Simulation summary

We ran r²SCAN on r²SCAN+rVV10 geometries on a surface Ge atom (bonded to 3 Ge, and to In of the adsorbate; 0.3 Å below the adsorbate-free surface's top heavy atom; one of 2 alike) beside the adsorbed product of the step InMe2* → InMe* + Me* (earlier: InMe3 dissociates at its bond to Me) on adsorbate-free Ge(100) with buckled Ge-Ge dimers in a p(2×2) arrangement (coverage 0.78 × 10¹⁴ cm⁻²) (remark: the product may have lower forms) and found that its Q_Bader of Ge (ground state) is -0.17 e and its final-state Bader charge of Ge, including the core-hole charge is -0.47 e. We ran DFT (r2SCAN) on an extra Ge atom in amorphous SiOCN with 11% H (charge +2, mean over cells' lowest sites) (remark: the glass is a bond-switching model) and found that its q_Bader(Ge) is 1.27 e and its total magnetization is 0.0 μB.